Simulation summary

Q: What does r2SCAN+rVV10 give for Rb₃As (P6₃/mmc, No. 194)?
A: The volume is 41.7 Å3/atom.

Task: estimate the r2SCAN shifted to the HSE06 gap result for CuLaS₂ (P2₁/c, No. 14).
Answer: 589 nm index of refraction with vibration direction approximately normal to (100) 2.95, b-axis refractive index at 589 nm 3.09 and refractive index at 589 nm at 3° to the c axis 3.16

Q: What does r2SCAN+rVV10 give for Cs5SbS4Br2 (Amm2)?
A: The Sb-site Vzz is 1.10 ×10²¹ V/m², the Sb-site field-gradient asymmetry parameter is 0.83, the absolute value of the nuclear quadrupole coupling constant of antimony is 14.4 MHz, the highest pure quadrupole resonance frequency of antimony is 3.92 MHz, the Br-site Vzz is -3.67 ×10²¹ V/m² and the Br-site field-gradient asymmetry parameter is 0.13.

Q: What does DFT (r2SCAN) give for Li₄AmB₂O₆ (P4₂/mnm, No. 136)?
A: The formation energy from the elements is -2.52 eV atom⁻¹.

Task: estimate the DFT (r2SCAN) result for Mo₂V₃Nb₂ (R3̄m, No. 166) (remark: metallic, and in good metals electrons carry most of the heat).
Answer: Pugh's ratio B/G 3.26, longitudinal speed of sound 5.66 km s⁻¹, transverse elastic wave velocity vt 2.64 km s⁻¹, average sound speed v_avg 2.97 km s⁻¹, TD 356 K and glass limit of κ_lat 0.98 W m⁻¹ K⁻¹

Task: estimate the r2SCAN+rVV10 result for C₁₃H₁₂Cl₃N₃Zn (P1̄, No. 2).
Answer: mh at 2° to [100] 12 m₀

Q: What does DFT (r2SCAN) give for Al₂Ga₂ScLa (P3̄m1, No. 164)?
A: The width of the energy range where the principal components of Re ε differ in sign is 0.00 eV and the mean ε2 over 800–2500 nm (interband only, no Drude term) is 35.

Task: estimate the DFT (r2SCAN) result for Ru₂MgGe₂ (P4/mbm, No. 127).
Answer: width of the energy range where the principal components of Re ε differ in sign 0.00 eV and mean ε2 over 800–2500 nm (interband only, no Drude term) 27

Q: What does r2SCAN+rVV10 give for C₁₆H₈Cl₂CuN₂O₄ (P2₁, No. 4)?
A: The volume is 10.8 Å3/atom.

Q: What does DFT (r2SCAN) give for TiCo5 (Cmmm)?
A: The net spin moment is 1.15 μ_B/atom.

Task: estimate the DFT (r2SCAN) result for gadolinium aluminum garnet (Al₅Gd₃O₁₂).
Answer: ∂Eg/∂p 0.9 meV/GPa, computed dE_g/d ln V -0.17 eV, computed change in the smallest direct energy gap per unit volumetric strain -0.17 eV, normalized volume derivative of the magnetic moment, (V/M)(dM/dV) 0.02 and modulus of hydrostatic compression 185 GPa

Q: What does r2SCAN+rVV10 give for C6H7AuN4 (P-1)?
A: The ΔE(VB1–VB2) is 0.04 eV.

Task: estimate the DFT (r2SCAN) result for CeBaK₂O₄ (P2/m, No. 10).
Answer: Ce 4f electron count per atom (filled states) 0.9, centre of gravity of the occupied Ce 4f states with respect to the top of the valence band -0.67 eV, O 2p electron count per atom (filled states) 5.0 and centre of gravity of the occupied O 2p states with respect to the top of the valence band -1.06 eV

Task: estimate the hybrid DFT (HSE06) result for AuAgF₃ (Pmmn, No. 59).
Answer: computed band gap 1.91 eV

Q: What does r2SCAN+rVV10 give for CuBiSe₂ (Pnma, No. 62)?
A: The bulk modulus is 51 GPa.

Q: What does DFT (r2SCAN) give for AlMgB₄ (Pbam, No. 55)?
A: The luminous transmittance of a 10 nm thick film is 44 %, the width of the energy range where the principal components of Re ε differ in sign is 0.16 eV and the mean ε2 over 800–2500 nm (interband only, no Drude term) is 11.